Calculated properties

r²SCAN run on beryllium gold aluminum oxide Be₂AuAlO₄ (P-3m1) finished: E_f = -2.5 eV atom⁻¹
r2SCAN+U run on cesium nickel oxide Cs₅NiO₄ (Pbca) finished: E_f = -1.2 eV atom⁻¹
r²SCAN run on tantalum ruthenium phosphide TaRuP (F-43m) finished: E_f = -0.6 eV atom⁻¹
r²SCAN run on lithium aluminum tantalum nitride LiAl₂TaN₄ (Pmn2₁) finished: E_f = -1.4 eV atom⁻¹
r2SCAN+rVV10 run on ThTe (Fm-3m) finished: E_f = -1.2 eV atom⁻¹
r2SCAN+U run on sodium nickel oxide NaNi₃O₆ (C2/m) finished: E_f = -1.0 eV atom⁻¹
r²SCAN run on Be₁₆BC₇ (Fm-3m) finished: E_f = -0.2 eV atom⁻¹
HSE06 run on SnCdK₂TeSeS₂ (Cm) finished: E_f = -0.9 eV atom⁻¹
r²SCAN run on Gd-Fe-Ni compound GdFeNi₄ (P6/mmm) finished: E_f = -0.3 eV atom⁻¹
r²SCAN run on Be₃As₂Se₂ (I4₁/amd) finished: E_f = -0.6 eV atom⁻¹
r²SCAN run on Zn₅SeS₄ (I-4) finished: E_f = -1.0 eV atom⁻¹
r²SCAN run on copper scandium nitride CuSc₆N₄ (I4/mmm) finished: E_f = -1.6 eV atom⁻¹
r²SCAN run on lead niobium oxide PbNb₂O₆ (Pbcn) finished: E_f = -2.6 eV atom⁻¹
r²SCAN run on ruthenium iridium beryllium silicide RuIr₃BeSi₂ (Pnma) finished: E_f = -0.6 eV atom⁻¹
r²SCAN run on erbium cobalt boride ErCo₂B₂ (I4/mmm) finished: E_f = -0.6 eV atom⁻¹
vdW-DF3-opt2 run on thallium bismuth sulfide TlBiS₄ (P4/nbm) finished: E_f = -0.3 eV atom⁻¹
optB86b-vdW run on PbS (Cmcm) finished: E_f = -0.6 eV atom⁻¹ [experimental value: PbS (Fm-3m): formation enthalpy -100.4 kJ/mol (298 K)]
r2SCAN+rVV10 run on SnSb₂Te (R3m) finished: E_f = -0.1 eV atom⁻¹
HSE06 run on Cd₃HgSb₃As₂P₃ (P2₁) finished: E_f = -0.1 eV atom⁻¹
r2SCAN+U run on h-ScMnO₃ finished: E_f = -3.0 eV atom⁻¹
r²SCAN run on hafnium carbide Hf₄C₃ (Cmmm) finished: E_f = -1.0 eV atom⁻¹
r2SCAN+U run on cesium nickel gallium oxide Cs₂NiGaO₄ (I-4) finished: E_f = -1.6 eV atom⁻¹
r²SCAN run on thiospinel Ti₂CuS₄ finished: E_f = -1.4 eV atom⁻¹
r²SCAN run on Mg₄K₂SiAs₂ (I4/mmm) finished: E_f = -0.6 eV atom⁻¹